## low-density non-crystalline InGaZnO₄ (mass density 5.24 g/cm³), In atom (neighbours O at 2.07, 2.10, 2.14 and 2.14 Å; nearest metal In at 3.15 Å; 4.55 Å from the defect) at an O vacancy (charge +1; the missing O was bonded to 2 Ga and 1 Zn; nearest metals Zn at 1.8 Å, Ga at 1.8 Å, Ga at 2.8 Å, Ga at 3.7 Å and In at 3.9 Å)
r2SCAN results
remark: a learned potential made the glass; this form is never the stable one in HSE06
spin-up minus spin-down s-electron count in the atomic PAW sphere: 0.005 electrons
atomic p spin population (PAW sphere): 0.002 electrons
d-orbital spin population in the atom's PAW sphere: 0.000 electrons